Computed values

Compound & Space group & System & Theory & Average DOS within approximately ±0.2 eV of the Fermi level [states/eV per atom] & Mean Fermi speed [10⁵ m/s] \\
\hline
tetragonal PtRhB2 & I-4m2 & at 1.5 GPa & r2SCAN+D3(BJ)+SOC & 0.458 & 4.858 \\